r²SCAN-D4//ωB97X-D3(BJ) gives the homogeneous gas-phase step Rh(Me-amd)(CO)2 + Br ⟶ Rh(CH3NC(CH2)NCH3)(CO)2 + HBr, with Me-amd = N,N'-dimethylacetamidinate (Me-amd: N,N'-dimethylacetamidinate) (remark: the same calculation in ωB97M-V missed its lab check on transition metals' reaction enthalpies) a heat of reaction ΔH at 298 K of 12.7 kJ/mol.
RPBE//rev-vdW-DF2 gives the reaction C2H4* → CH2CH* + H* on Al-terminated Ni2Al3(10-11) (remark: not checked against measurements) a ΔE_rxn (species adsorbed separately) of 0.60 eV.